Simulation summary

Compound; Symmetry; Case; Theory; Remark; Sharvin conductance at a Fermi-level offset of -0.2 eV [G₀]; Sharvin conductance at a Fermi-level offset of -0.1 eV [G₀]; Sharvin conductance at a Fermi-level offset of +0.1 eV [G₀]; Sharvin conductance at a Fermi-level offset of +0.2 eV [G₀]
RuAl; Pm-3m; free-standing 0.82 nm diameter [100] nanowire, 12 atoms per repeat, as Al6Ru6, 300 K, current along the wire; DFT (r2SCAN); "not checked against measurements; magnetic here, unlike the bulk, perhaps spuriously; functionals differ widely on its moments"; 8.90; 7.85; 6.57; 7.79